* hexagonal AlZnEr (P63/mmc, No. 194): r²SCAN, for the best-conducting or the mean polarisation (remark: above a zero of ε1 at 1.10 eV that is too damped to count) lowest plasmon energy (best-conducting or mean polarization) 14.13 eV
* tetragonal Zr6CN2 (P42/mnm, No. 136): r²SCAN, for the best-conducting or the mean polarisation (remark: above a zero of ε1 at 1.67 eV that is too damped to count) lowest plasmon energy (best-conducting or mean polarization) 15.98 eV
* hexagonal Sn3Ba (P63/mmc, No. 194): r²SCAN, for the best-conducting or the mean polarisation lowest plasmon energy (best-conducting or mean polarization) 11.15 eV
* orthorhombic Sc4PSe3 (Cmmm, No. 65), wavelength: 633, thickness: 10: PBEsol, for the best-conducting or the mean polarisation (remark: above a zero of ε1 at 1.78 eV that is too damped to count) lowest plasmon energy (best-conducting or mean polarization) 17.84 eV
* Pd3Se8 (R-3): r²SCAN, for the best-conducting or the mean polarisation (remark: above a zero of ε1 at 1.15 eV that is too damped to count) lowest plasmon energy (best-conducting or mean polarization) 20.64 eV
* CaSc3AsSe3 (Pm-3m), wavelength: 555, thickness: 200: PBEsol, for the best-conducting or the mean polarisation (remark: above a zero of ε1 at 1.46 eV that is too damped to count) lowest plasmon energy (best-conducting or mean polarization) 16.99 eV
* rhombohedral Al3Ni4Ta (R-3m, No. 166): r²SCAN, for the best-conducting or the mean polarisation (remark: above a zero of ε1 at 1.20 eV that is too damped to count) lowest plasmon energy (best-conducting or mean polarization) 18.40 eV
* orthorhombic TaHfB2 (Amm2, No. 38): r²SCAN, for the best-conducting or the mean polarisation (remark: above a zero of ε1 at 2.42 eV that is too damped to count) lowest plasmon energy (best-conducting or mean polarization) 21.89 eV
* FeCo2 (P4/mmm): r²SCAN, for the best-conducting or the mean polarisation (remark: above a zero of ε1 at 2.17 eV that is too damped to count) lowest plasmon energy (best-conducting or mean polarization) 15.75 eV
* LiPtGe (Pnma): r²SCAN, for the best-conducting or the mean polarisation (remark: above a zero of ε1 at 4.59 eV that is too damped to count) lowest plasmon energy (best-conducting or mean polarization) 16.65 eV
* Ba3Rh2In2 (C2/m): r²SCAN+rVV10, for the best-conducting or the mean polarisation (remark: above a zero of ε1 at 0.75 eV that is too damped to count) lowest plasmon energy (best-conducting or mean polarization) 8.68 eV
* orthorhombic In4Ni2Dy5 (Pbam, No. 55): r²SCAN+rVV10, for the best-conducting or the mean polarisation (remark: above a zero of ε1 at 1.23 eV that is too damped to count) lowest plasmon energy (best-conducting or mean polarization) 13.32 eV